Calculated properties

We ran PBE0-D3(BJ) on gaseous TeCl(hmds) (hmds: bis(trimethylsilyl)amido) and found that its Te-Cl internuclear separation (center-ligand) is 2.367 Å, its Te-N internuclear separation (center-ligand) is 1.989 Å, its intrinsic atomic orbital partial charge on the central tellurium is 0.61 e and its net Bader charge on the Te center is 0.90 e. When gaseous TeCl(NMe2) is calculated with PBE0-D3(BJ), the Te-Cl internuclear separation (center-ligand) is 2.381 Å, the Te-N internuclear separation (center-ligand) is 1.965 Å, the intrinsic atomic orbital partial charge on the central tellurium is 0.59 e and the net Bader charge on the Te center is 0.89 e.